First-principles data

HSE12s gives AuRuSr2Zn6 [#12] (remark: doubtful) a density of electronic states g(E) within roughly 0.2 eV on either side of the Fermi level of 0.303 states/eV per atom. GGA-PBEsol predicts that AlCuZr4 [#123] has a density of electronic states g(E) within roughly 0.2 eV on either side of the Fermi level of 0.752 states/eV per atom. HSE gives AlSc2CSn [P4/mmm] a density of electronic states g(E) within roughly 0.2 eV on either side of the Fermi level of 0.375 states/eV per atom. GGA-PBEsol gives Al2As3In3N2 [#160] (lattice fixed to that of In3Al2N2P3) a density of electronic states g(E) within roughly 0.2 eV on either side of the Fermi level of 0.073 states/eV per atom. r²SCAN predicts that ordered NbW0.2Mo0.8 [#123] has a density of electronic states g(E) within roughly 0.2 eV on either side of the Fermi level of 0.631 states/eV per atom, a shear modulus (VRH average) of 78.62 GPa, a Hill-averaged Young's modulus of 211.6 GPa, a single-crystal elastic constant C11 of 392.7 GPa, a single-crystal elastic constant C12 of 151.8 GPa and a single-crystal elastic constant C13 of 143.4 GPa. rev-vdW-DF2 predicts that AlSe2 [#164] has a density of electronic states g(E) within roughly 0.2 eV on either side of the Fermi level of 0.655 states/eV per atom, a Fermi-surface average of vF of 5.356 10⁵ m/s and an energy relative to the P1 phase of 60.07 meV atom⁻¹. HSE gives Ta [Cccm] a density of electronic states g(E) within roughly 0.2 eV on either side of the Fermi level of 0.638 states/eV per atom. HSE gives VZnCd2Ga3 [C2/m] a density of electronic states g(E) within roughly 0.2 eV on either side of the Fermi level of 0.251 states/eV per atom. HSE12s gives delafossite CoO2Pd [#166] a density of electronic states g(E) within roughly 0.2 eV on either side of the Fermi level of 0.071 states/eV per atom. r²SCAN predicts that Cu4InPd [#216] has a density of electronic states g(E) within roughly 0.2 eV on either side of the Fermi level of 0.306 states/eV per atom. r²SCAN predicts that Cu3MnZn4 [#123] ((100)-plane biaxial strain: +1.5%, cell clamped out of plane) has a density of electronic states g(E) within roughly 0.2 eV on either side of the Fermi level of 0.303 states/eV per atom, a DOS spin polarization near EF of -12.12 % and a highest spin magnetic moment among all atomic sites of 3.816 μ_B. revTPSS predicts that AuBaSn3 [#107] ((001)-plane biaxial strain: -3%, cell clamped out of plane) has a density of electronic states g(E) within roughly 0.2 eV on either side of the Fermi level of 0.220 states/eV per atom. r²SCAN predicts that CInNNb [#187] has a density of electronic states g(E) within roughly 0.2 eV on either side of the Fermi level of 0.524 states/eV per atom. WC gives ordered GaP0.2As0.8 [#166] (lattice fixed to that of In5PAs4) a density of electronic states g(E) within roughly 0.2 eV on either side of the Fermi level of 0.527 states/eV per atom. LDA gives Zr2NbB4 [Immm] (on the lattice of Ti2NbB4) a density of electronic states g(E) within roughly 0.2 eV on either side of the Fermi level of 0.325 states/eV per atom. r²SCAN gives VRh [Cmmm] (-2.25% uniaxial strain along [010], other dimensions held) a density of electronic states g(E) within roughly 0.2 eV on either side of the Fermi level of 0.614 states/eV per atom, a Fermi-surface average of vF of 3.081 10⁵ m/s and a uniaxial normal stress (compression negative) of -9.165 GPa. r²SCAN gives HfIn2Rh4Si [#123] (-1% equibiaxial strain in (001)) a density of electronic states g(E) within roughly 0.2 eV on either side of the Fermi level of 0.427 states/eV per atom, a ΔE vs. the undeformed cell of 2.008 meV atom⁻¹ and a direction-averaged in-plane stress σip (positive for tension) of -2.034 GPa. rev-vdW-DF2 gives HfSnSSe3 [Cm] a density of electronic states g(E) within roughly 0.2 eV on either side of the Fermi level of 0.251 states/eV per atom. SCAN gives ordered HfVSi0.5Ge0.5 [#107] a density of electronic states g(E) within roughly 0.2 eV on either side of the Fermi level of 0.470 states/eV per atom. LDA gives FeGaY [#129] a density of electronic states g(E) within roughly 0.2 eV on either side of the Fermi level of 0.822 states/eV per atom. vdW-DF-cx gives CoNi2Se4 [#12] ((010)-plane biaxial strain: +1%, cell clamped out of plane) a density of electronic states g(E) within roughly 0.2 eV on either side of the Fermi level of 0.670 states/eV per atom. TPSS gives AuNi2Zn [#139] ((001)-plane biaxial strain: -2.25%, cell clamped out of plane) (remark: doubtful: the average over energy may be far from the value at the Fermi level itself, and can even change the other way) a density of electronic states g(E) within roughly 0.2 eV on either side of the Fermi level of 0.830 states/eV per atom. GGA-PBEsol predicts that ordered Hg0.5Zn0.5S0.5Se0.5 [#10] (lattice fixed to that of CdZnSSe) has a density of electronic states g(E) within roughly 0.2 eV on either side of the Fermi level of 0.286 states/eV per atom. PBEsol+SOC gives cubic perovskite CaNbO3 [Pm-3m] a density of electronic states g(E) within roughly 0.2 eV on either side of the Fermi level of 0.238 states/eV per atom.